DFT results

## low-density non-crystalline InGaZnO4 (mass density 5.24 g/cm³), O atom (bonded to 2 In and 1 Ga; 2.92 Å from the defect) at an O vacancy holding one H (charge -1; as H on metal; the missing O was bonded to 2 Ga and 1 Zn; nearest metals Zn at 1.5 Å, Ga at 1.7 Å, Ga at 2.1 Å, In at 3.3 Å and In at 3.8 Å)
r2SCAN results
remark: such values missed their lab check; a learned potential made the glass; metals trap two of the electrons, and in HSE06 such forms are almost never as stable as charge +1
¹⁷O quadrupole coupling C_Q (eQV_zz/h): 5.67 MHz
quadrupolar asymmetry: 0.45